{"compound": "monoclinic Cs4HCl2Br", "space_group": "P2/m", "method": "HSE06", "theoretical widest gap near the Fermi level [eV]": 4.226, "theoretical gap between filled and empty levels [eV]": 4.226}
{"compound": "YAuO", "space_group": "P4/nmm", "method": "r2SCAN+rVV10", "energy of formation [eV/atom]": -2.5}